When a Hf atom (bonded to 6 O at 1.96 to 2.42 Å; 0.4 Å into the amorphous La2O3 from the interface) in a stack of non-crystalline La2O3 layer over a non-crystalline HfO2 underlayer is calculated with HSE06 ΔSCF (remark: atoms' shifts narrowly missed their lab check; one small model of the interface; the frozen core made Hf's shifts 21% too large in test molecules; includes this model's interface dipole), the Hf 4f core-level shift with respect to the mean binding energy in the a-HfO2 interior is -0.84 eV. When F on O's site next to a vacancy of O in monoclinic HfO2 [P21/c] (charge -1, on the O site with 4 Hf at 2.14 to 2.25 Å and the O site with 3 Hf at 2.04 to 2.14 Å, atom: Hf with 5 O at 2.07 to 2.25 Å and 1 F at 2.22 Å, 1.9 Å from the defect) is calculated with HSE06 ΔSCF on r2SCAN geometries (remark: such values missed their lab check, which had only other elements; the frozen core may make Hf's shifts 10 to 20% too large), the E_B(Hf 4f) − E_B(Hf 4f, perfect crystal) is -2.39 eV. We ran HSE06 ΔSCF on a Hf atom (bonded to 6 O at 1.97 to 2.49 Å; 3.8 Å from the defect's centre; 0.5 Å into the amorphous HfO2 from the interface) at an O vacancy (charge 0; 4.1 Å into the amorphous HfO2 from the interface) in a stack of non-crystalline HfO2 layer over a non-crystalline Al2O3 underlayer (remark: atoms' shifts narrowly missed their lab check; one small model of the interface; the frozen core made Hf's shifts 21% too large in test molecules) and found that its Hf 4f chemical shift relative to the same atom in the absence of the defect is -0.53 eV. We ran HSE06 ΔSCF on r2SCAN geometries on P on Si's site in HfSiO4 [I41/amd] (charge +1, atom: Hf with 8 O at 2.10 to 2.35 Å, 3.0 Å from the defect) (remark: such values missed their lab check, which had only other elements; the frozen core may make Hf's shifts 10 to 20% too large) and found that its E_B(Hf 4f) − E_B(Hf 4f, perfect crystal) is 0.48 eV. We ran HSE06 ΔSCF on a Hf atom (bonded to 5 O at 2.00 to 2.29 Å and 1 F at 2.12 Å; bonded to the added F; 0.4 Å into the amorphous HfO2 from the interface) at an O vacancy with added F (charge +1; 0.3 Å into the amorphous InGaZn4O7 from the interface) in a stack of non-crystalline HfO2 layer over a non-crystalline InGaZn4O7 underlayer (remark: atoms' shifts narrowly missed their lab check; one small model of the interface; the frozen core made Hf's shifts 21% too large in test molecules) and found that its Hf 4f chemical shift relative to the same atom in the absence of the defect is 0.50 eV. When a Hf atom (bonded to 7 O at 1.98 to 2.41 Å; 1.7 Å into the amorphous HfO2 from the SiO2/HfO2 interface nearest the channel's upper face) in a stack of HfO2/SiO2 on Si(001) (model 2) is calculated with HSE06 ΔSCF (remark: atoms' shifts narrowly missed their lab check; one small model of the interface; a final state kept from drawing electrons into an empty level; the frozen core made Hf's shifts 21% too large in test molecules), the Hf 4f core-level shift with respect to the mean binding energy in the a-HfO2 interior is 0.18 eV. We ran r2SCAN ΔSCF on a Hf atom (bonded to 5 O at 1.96 to 2.29 Å, 1 H at 2.07 Å and 1 N at 2.29 Å; bonded to the added H; 2.5 Å into the monoclinic HfO2(010) from the electrode's outer plane) at interstitial H (1.7 Å into the monoclinic HfO2(010) from the electrode's outer plane) in a stack of monoclinic HfO2(010) between TiN(001) electrodes (remark: atoms' shifts narrowly missed their lab check; one small model of the interface; the stack has a lower, rebuilt form; includes a wider rearrangement of the stack; atoms move off their sites; without the defect, a final state screened by an electron from the metal, up to 1 eV under the poorly screened one; a final state screened by an electron from the metal, up to 1 eV under the poorly screened one; the frozen core made Hf's shifts 21% too large in test molecules) and found that its Hf 4f chemical shift relative to the same atom in the absence of the defect is 0.63 eV. We ran PBEsol ΔSCF on r2SCAN geometries on N_i in HZO (HfZrO4) [Pc] (polar orthorhombic phase, Hf and Zr in alternate (001) planes, charge -3, on the O site with 2 Zr at 2.04 to 2.16 Å and 1 Hf at 2.13 Å, atom: Hf with 6 O at 2.04 to 2.37 Å and 1 N at 2.07 Å, 2.1 Å from the defect) (remark: such values missed their lab check, which had only other elements; metastable, as the same atoms form a lower defect; the frozen core may make Hf's shifts 10 to 20% too large) and found that its E_B(Hf 4f) − E_B(Hf 4f, perfect crystal) is -0.65 eV. When a Hf atom (bonded to 6 O at 1.99 to 2.30 Å and 1 Hf at 3.52 Å; 2.1 Å from the defect's centre; 4.0 Å into the orthorhombic Hf0.5Zr0.5O2 from the interface) at an O vacancy (charge -2; 5.7 Å into the orthorhombic Hf0.5Zr0.5O2 from the interface) in a stack of amorphous SiO2 with an orthorhombic Hf0.5Zr0.5O2(100) overlayer is calculated with HSE06 ΔSCF (remark: atoms' shifts narrowly missed their lab check; one small model of the interface; the alloy is an ordered stand-in; the frozen core made Hf's shifts 21% too large in test molecules), the core-level Hf 4f binding-energy shift (relative to the mean line inside the orthorhombic Hf0.5Zr0.5O2 without the defect) is -1.58 eV. When a Hf atom (bonded to 6 O at 2.02 to 2.46 Å; 2.1 Å from the defect's centre; 2.0 Å into the amorphous HfO2 from the interface) at an O dangling bond (backed by one Hf) (charge -1; 2.0 Å into the amorphous HfO2 from the interface) in a stack of a-HfO2 on monolayer MoS2 is calculated with HSE06 ΔSCF on HSE06+D3(BJ) geometries (remark: atoms' shifts narrowly missed their lab check; one small model of the interface; the frozen core made Hf's shifts 21% too large in test molecules), the Hf 4f chemical shift relative to the same atom in the absence of the defect is -0.21 eV. We ran PBEsol ΔSCF on HSE06 geometries on a Hf atom (bonded to 5 O at 1.96 to 2.17 Å; 0.7 Å into the amorphous SiO2 from the SiO2/Hf0.5Zr0.5O2 interface nearest the channel's upper face) in a stack of Hf0.5Zr0.5O2-on-SiO2 dielectric stack on the (001) surface of silicon (remark: atoms' shifts narrowly missed their lab check; one small model of the interface; a final state kept from drawing electrons into an empty level; the frozen core made Hf's shifts 21% too large in test molecules; includes this model's interface dipole) and found that its Hf 4f core-level shift with respect to the mean binding energy in the a-Hf0.5Zr0.5O2 interior is 0.72 eV, its initial-state component of the hafnium 4f chemical shift from the mean peak position inside the amorphous Hf0.5Zr0.5O2 is 0.42 eV and its final-state term of ΔE_B(Hf 4f) relative to the mean line inside the a-Hf0.5Zr0.5O2 is 0.30 eV. We ran LAK ΔSCF on r2SCAN geometries on a Hf atom (bonded to 7 O at 2.00 to 2.27 Å; 5.2 Å into the monoclinic HfO2(010) from the electrode's outer plane) in a stack of monoclinic HfO2(010) between Pt(111) electrodes (remark: atoms' shifts narrowly missed their lab check; one small model of the interface; the shift's zero is unsure by a few tenths of an eV; the frozen core made Hf's shifts 21% too large in test molecules) and found that its Hf 4f BE shift (reference: mean peak position in monoclinic HfO2(010), 3–5.5 Å from the metal) is -0.01 eV.